Computed values

When LiCuO [I4/mmm, no. 139] is calculated with rev-vdW-DF2, the magnetic moment is 0.00 μB/atom. When CaMgGe$_2$O$_6$ [R3, no. 146] is calculated with DFT (r2SCAN), the electronic permittivity by r2SCAN is 3.51. We ran DFT (r2SCAN) on HfZr$_2$N$_3$ [P$\bar{3}$m1, no. 164] and found that its density is 9.38 g/cm³, its energy above competing phases is 31 meV/atom and its states at Fermi level is 0.31 per eV per atom. When TlFeSe2 [C2/m] is calculated with r2SCAN+rVV10, the calculated band gap is 0.96 eV. When it is measured, the band gap is 0.68 eV (electrical conductivity vs temperature). When LaY2IrI3 [P21/m] is calculated with r2SCAN+rVV10, the density is 6.43 g/cm³, the cohesive energy is 4.90 eV/atom and the states at Fermi level is 0.456 per eV per atom. When K$_3$Si$_3$B$_2$O$_{10}$Cl [P1, no. 1] (gap: G0W0) is calculated with the Bethe-Salpeter equation (on r2SCAN's bands), the binding energy of the lowest singlet exciton by the Bethe-Salpeter equation is 1.044 eV, the height of the first bright exciton above the lowest singlet is 0.000 meV, the separation of the lowest singlet from the first that isn't dark is 0.000 meV, the total oscillator strength of the first bright exciton is 0.59 per nm³, the best-polarised oscillator strength of the first bright exciton is 1.8 per nm³ and the height of the lowest singlet exciton above the lowest triplet is 187.9 meV. We ran DFT (r2SCAN) on CeThN2Te [I4mm] (temperature: 300) and found that its lattice thermal conductivity in its best direction at 300 K by the Boltzmann equation in r2SCAN is 11.57 W/(m K), its lattice thermal conductivity in r2SCAN at 300 K in the worst direction is 2.81 W/(m K), its ratio of the lattice thermal conductivity in r2SCAN at 300 K in the best direction to that in the worst is 4.1, its mean lattice thermal conductivity with one isotope of each element at 300 K by the Boltzmann equation in r2SCAN is 8.79 W/(m K), its mean width of the phonons, as a share of their frequency, in r2SCAN at 300 K is 1.2 % and its share of the lattice thermal conductivity that is tunnelling between modes at 300 K by the Boltzmann equation in r2SCAN is 1 %. When Ta2W [I4/mmm] is calculated with DFT (r2SCAN), the density is 17.53 g/cm³, the cohesive energy is 8.04 eV/atom and the states at Fermi level is 0.89 per eV per atom. We ran time-dependent LDA on Cs$_2$LiAlCl$_6$ [Fm$\bar{3}$m, no. 225] and found that its main peak of electron energy loss by TDDFT is 22.2 eV. We ran r2SCAN+rVV10 on Zn$_2$NBr [Pna2$_1$, no. 33] and found that its formation energy is -0.52 eV/atom. We ran DFT (r2SCAN) on Tm$_2$Cd$_5$Zn$_2$ [C2/m, no. 12] and found that its volume is 20.6 Å³/atom. We ran r2SCAN+rVV10 on ordered Sr$_{0.5}$Ca$_{0.5}$PdN [Pmmm, no. 47] and found that its density is 5.90 g/cm³, its energy above competing phases is 101 meV/atom, its cohesive energy is 4.39 eV/atom and its states at Fermi level is 0.48 per eV per atom. When tetragonal BaWO$_4$ is calculated with DFT (r2SCAN), the electronic permittivity by r2SCAN is 3.27. We ran DFT (r2SCAN) on ThPd [Pnma] and found that its Fermi velocity is 3.70 10⁵ m/s. When NaIn(SeO$_3$)$_2$ [Pnma, no. 62] is calculated with HSE06, on the structure from r2SCAN, the electronic permittivity in HSE06 is 3.08. When Y2SbO2 [I4/mmm] is calculated with r2SCAN+rVV10, for the best-conducting or the mean polarisation, the energy of the lowest plasmon for the best-conducting or the mean polarisation is 2.30 eV. When Sr2SnSe3 [Pnma] is calculated with hybrid DFT (HSE06), the calculated band gap is 0.98 eV. When 1T-PtS$_2$ is calculated with hybrid DFT (HSE06), the calculated least direct gap is 1.62 eV. We ran hybrid DFT (HSE06) on In2ZrBr6 [I4/m] and found that its calculated least direct gap is 3.24 eV. We ran r2SCAN+rVV10 on rosiaite-type SrSb$_2$O$_6$ and found that its electron effective mass is 0.42 m_e. We ran DFT (r2SCAN) on CsScV2O7 [R3m] and found that its density is 3.25 g/cm³ and its cohesive energy is 5.97 eV/atom. We ran an independent-particle absorption spectrum with spin-orbit coupling (r2SCAN, with HSE06's shift) on KAuS$_2$ [C2/m, no. 12] (gap: HSE06, wavelength: 589, thickness: 500) and found that its calculated height of the onset of absorption above the band gap with spin-orbit coupling is 0.99 eV, its refractive index at 589 nm with spin-orbit coupling is 2.66 and its birefringence at 589 nm with spin-orbit coupling is 1.406. When Na5CuO2Te [P4/mmm] (element: Na) is calculated with PBEsol, harmonic, the lowest optical phonon at Γ (negative if imaginary) by PBEsol is 92 cm⁻¹, the highest phonon at Γ without the LO shift by PBEsol is 640 cm⁻¹, the lowest phonon among the waves that double the cell (negative if imaginary) by PBEsol is 28 cm⁻¹, the most imaginary phonon (negative, or 0 if there is none) by PBEsol is 0 cm⁻¹, the top of the phonon spectrum by PBEsol is 691 cm⁻¹ and the mean phonon frequency by PBEsol is 200 cm⁻¹. We ran hybrid DFT (HSE06) on LiI·H2O [Pmm2] and found that its calculated band gap is 4.26 eV. We ran DFT (r2SCAN) on CaI$_3$(SCN) [Pmn2$_1$, no. 31] and found that its electronic permittivity is 6.52. We ran DFT (r2SCAN) on TiNb$_2$Au$_2$ [I4mm, no. 107] and found that its resistivity at 300 K is 36.0 μΩ cm. When LiPSe2 [Pc] is calculated with hybrid DFT (HSE06), the calculated band gap is 1.26 eV. We ran hybrid DFT (HSE06) on Pb2MgO5 [Cmcm] and found that its formation energy is -1.24 eV/atom. We ran DFT (r2SCAN) on ordered K$_{0.5}$Na$_{0.5}$AgCl$_2$ [P4/mmm, no. 123] and found that its static dielectric constant is 15.1. We ran PBE, from the optical spectrum on Li$_2$Ba$_3$Ag$_2$Au$_2$ [I4/mmm, no. 139] (wavelength: 530, thickness: 10) and found that its plasma energy of the free electrons is 3.56 eV. We ran rev-vdW-DF2 on KAs$_4$O$_6$I [P6/mmm, no. 191] and found that its formation energy is -1.35 eV/atom. We ran DFT (r2SCAN) on NaBiTi2O6 [Pc] and found that its magnetic moment is 0.00 μB/atom.